Computed values

formula	space group	system	method	remark	result
La2Y3	R-3m	(11-20) surface, 7.2 Å film	GGA-PBEsol	-	DOS near EF (about ±0.2 eV) 1.627 states/eV per atom
tetragonal Ti4FeRh(110) surface	P4/mmm, tetragonal	8.5 Å film	GGA-PBEsol	-	DOS near EF (about ±0.2 eV) 1.077 states/eV per atom
rhombohedral FeCoNi3(11-20) surface	R3m, rhombohedral	7.4 Å film	r²SCAN	-	DOS near EF (about ±0.2 eV) 0.898 states/eV per atom; spin polarization around the Fermi energy -63.11 %; largest on-site spin moment 3.251 μ_B
orthorhombic MoPt5	Cmmm, orthorhombic	-	mBEEF	-	DOS near EF (about ±0.2 eV) 1.071 states/eV per atom
Ti2TaMn3	P4/mmm	(110) surface, 4.2 Å film	WC	doubtful: the cells may be in different spin or electronic states, so their differences needn't come from the stated change	DOS near EF (about ±0.2 eV) 1.307 states/eV per atom
CsCl-type DyAl(110) surface	-	5.0 Å film	HSEsol	doubtful: the cells may be in different spin or electronic states, so their differences needn't come from the stated change	DOS near EF (about ±0.2 eV) 0.406 states/eV per atom; spin polarization around the Fermi energy 10.70 %; largest on-site spin moment 5.108 μ_B
Zr2C	R-3m	(11-20) surface, 5.0 Å film	HSE06	-	DOS near EF (about ±0.2 eV) 0.683 states/eV per atom
Ca2AgIn	Fm-3m	(110) surface, 7.9 Å film	HISS	-	DOS near EF (about ±0.2 eV) 0.513 states/eV per atom
fluorite-type PtAl2	Fm-3m	(311) surface, 10.7 Å film	HSE06	doubtful	DOS near EF (about ±0.2 eV) 0.418 states/eV per atom
Mg2NiGa3	-	(010) film, about 8 Å thick (on the ordered crystal's own axes), with In for the outermost Mg	LDA	-	DOS near EF (about ±0.2 eV) 0.377 states/eV per atom
LaIrRhSnP	P4/nmm	(100) surface, 8.2 Å film	HSE12	-	DOS near EF (about ±0.2 eV) 0.381 states/eV per atom
La5RuSn2	-	thin film exposing the (010) face, about 12 Å thick (on the ordered crystal's own axes), with Lu for the outermost La	SG4	-	DOS near EF (about ±0.2 eV) 0.983 states/eV per atom
tetragonal Ba5Mg(110) surface	P4/mmm, tetragonal	12.3 Å film	GGA-PBEsol	-	DOS near EF (about ±0.2 eV) 1.667 states/eV per atom
rhombohedral Sc4S(10-11) surface	R-3m, rhombohedral	5.8 Å film	r²SCAN	doubtful: the cells may differ in a second way, such as a distortion that only some of them made, so their differences needn't come from the stated change	DOS near EF (about ±0.2 eV) 1.284 states/eV per atom
monoclinic CuIn3(010) surface	P21/m, monoclinic	15.8 Å film	r2SCAN+SOC	-	DOS near EF (about ±0.2 eV) 0.371 states/eV per atom
Co3PtNi2	-	thin film exposing the (100) face, about 11 Å thick (on the ordered crystal's own axes)	r²SCAN	-	DOS near EF (about ±0.2 eV) 0.948 states/eV per atom; spin polarization around the Fermi energy -69.39 %; largest on-site spin moment 2.053 μ_B